β-phase Si3N4 (0001) surface with areal densities of 6.0 NH2/nm² and 6.0 NH/nm², band of the rock of NH2 bonded to Si (mixed with the antisymmetric Si-N stretch of NH bonded to two Si; the 3rd highest in wavenumber of 3 such; one mode per cell) at the reacting site before the step N-H* + N-Hf(NH2)3* → (N)2Hf(NH2)2* + NH3 (earlier: HfCl4 binds at N-H and loses Cl as HCl, then NH3 replaces the grafted group's Cl with NH2, releasing HCl (three times)), lateral cell size 1.5 nm² by PBEsol (remark: not checked against measurements; less sure, as it couples to atoms that were held) => IR band intensity per simulation cell (electric field along the surface normal) 9.6 km/mol
α-cristobalite SiO2(101) with 4.9 single silanols per nm², band of the Ru-C stretch of CH bonded to two C and Ru (one mode per cell) at the reacting site before the step O-Ru(C5H5)* + H2O → O-Ru(OH)* + CpH (earlier: RuCp2 binds at O-H and loses Cp as CpH), 1.6 nm² cell by rev-vdW-DF2 (remark: not checked against measurements; less sure, as it couples to atoms that were held) => IR band intensity per simulation cell (electric field along the surface normal) 0.4 km/mol
Si(100)-(2×1), with one NH2 and one H on each dimer, and every NH2 on the same side of the row, band of the C-H stretch of CH2 bonded to C and N (the lower in wavenumber of 2 such; 3 modes per cell) at the reacting site after the step N-H* + Hf(NEtMe)4 → N-Hf(NEtMe)3* + HNEtMe, 1.2 nm² cell by r2SCAN+rVV10 (remark: not checked against measurements; the product may have lower forms) => IR band intensity per simulation cell (electric field along the surface normal) 49 km/mol
uncovered (111) face of iridium, band of the bend of CH bonded to two C and Co (mixed with the C-C stretch of CH bonded to two C and Co; the 4th highest in wavenumber of 6 such; 2 modes per cell) at the reacting site after the step CoCp(CO)2 → Co(C5H5)(CO)* + CO*, lateral cell size 1.0 nm² by r2SCAN+rVV10 (remark: not checked against measurements; the product may have lower forms) => IR band intensity per simulation cell (electric field along the surface normal) 0.4 km/mol